Calculated properties

Q: What does evGW0@r2SCAN give for W2CrSe4Te2 (P3m1) (at 4 GPa)?
A: The calculated band gap is 0.65 eV.

Task: estimate the hybrid DFT (HSE06) result for SnSTe (P3m1) (remark: doubtful: it includes the strain energy of another functional's geometry).
Answer: energy relative to the P2/m structure 50.91 meV/atom